Calculated properties

r²SCAN+rVV10 gives trigonal HfTi2Se6 [P-31m] an interband ε2 (0.5 eV) of 2.1, an interband ε2 (0.75 eV) of 11, an interband ε2 (1 eV) of 12, an interband ε2 (1.25 eV) of 12, an interband ε2 (1.5 eV) of 19 and an interband ε2 (2 eV) of 14.

r²SCAN gives Sc2AlB6 [Pbam] an interband ε2 (0.5 eV) of 63, an interband ε2 (0.75 eV) of 47, an interband ε2 (1 eV) of 27, an interband ε2 (1.25 eV) of 18, an interband ε2 (1.5 eV) of 14 and an interband ε2 (2 eV) of 10.

r²SCAN+rVV10 predicts that orthorhombic BaCa3Pt [Pmn21] has an interband ε2 (3 eV) of 2.9 and an interband ε2 (5 eV) of 3.2.

r²SCAN gives tetragonal RhCu2Al7 [P4/mnc] an interband ε2 (0.5 eV) of 71, an interband ε2 (0.75 eV) of 54, an interband ε2 (1 eV) of 38, an interband ε2 (1.25 eV) of 41, an interband ε2 (1.5 eV) of 36 and an interband ε2 (2 eV) of 36.